crystal	case	method	remark	axial ⁹¹Zr hyperfine coupling b (A∥ = a + 2b) [MHz]
m-zirconium dioxide	strontium–vacancy defect pair (SrZr–VO), charge +1, spin 1/2, on the O site with 3 Zr at a mean 2.09 Å, about C1 symmetry, nucleus: Zr with 7 O at 2.04 to 2.19 Å, 2.17 Å from the atom with the most spin	HSE	this charge is never the stable one; the isotropic part lacks core polarization	-0.76